Computed values

## amorphous ternary oxide containing indium and zinc in a mole ratio of 1 to 2, Zn atom (neighbours O at 1.92, 1.93 and 1.94 Å; H at 1.64 Å; nearest metal In at 2.92 Å; 1.64 Å from the defect) at an O vacancy holding one H (charge +1; as H on metal; the missing O was bonded to 2 In and 1 Zn; nearest metals Zn at 1.8 Å, In at 2.0 Å, In at 2.3 Å, In at 3.2 Å and Zn at 3.5 Å)
LAK ΔSCF on r²SCAN geometries results
remark: not checked against measurements; a learned potential made the glass; without the cell's charged background, about 0.2 eV higher per unit of positive charge
ΔEB(Zn 2p) with respect to the pristine-film Zn average: 0.23 eV

## 4H-SiC (space group P63mc), Al on Si's site next to Al on Si's site, on the hexagonal site of Si and the hexagonal site of Si, net spin 1 μB at charge -1 and 0 μB at charge -2
DD-r²SCAN results
remark: the pair isn't bound at some charges; such values missed their lab check
vertical optical emission energy, conduction band to defect, charge -1 before capture: 2.16 eV
vertical photoionization energy for electron emission from charge state -2: 2.83 eV
vertical photoluminescence energy for hole capture at charge -2: 0.67 eV
vertical excitation energy from the VBM to the defect level, initial charge state -1: 1.34 eV